## gas-phase reaction Ti(CH3)Cl3 + HI → Ti(CH3)Cl2I + HCl
ωB97X-D3(BJ) results
Ti-Cl distance (reacting bond in the first reactant): 2.17 Å
Ti-Cl Mayer bond order (reacting bond in the first reactant): 1.15
Hirshfeld charge on the Ti in the first reactant: 0.45 e
H-I distance (reacting bond in the second reactant): 1.61 Å
H-I Mayer bond order (reacting bond in the second reactant): 0.99

## protonolysis reaction Ti(CH3)Cl3 + (CH3)2NNH2 → Ti(CH3N(CH3)NH)(CH3)Cl2 + HCl in the gas phase
ωB97X-D3(BJ) results
Ti-Cl distance (reacting bond in the first reactant): 2.17 Å
Ti-Cl Mayer bond order (reacting bond in the first reactant): 1.15
Hirshfeld charge on the Ti in the first reactant: 0.45 e
H-N distance (reacting bond in the second reactant): 1.01 Å
H-N Mayer bond order (reacting bond in the second reactant): 0.99